Computed values

CaMgAu2 [P4/mmm], under +2.4% shear between [100] and [001] by WC => D(E) averaged from about 0.2 eV below to about 0.2 eV above EF 0.401 states/eV per atom, average band velocity magnitude at EF 8.204 10⁵ m/s
HfCo2Al [I4/mmm] by HSE06 (remark: doubtful) => atomic volume 14.7 A^3/atom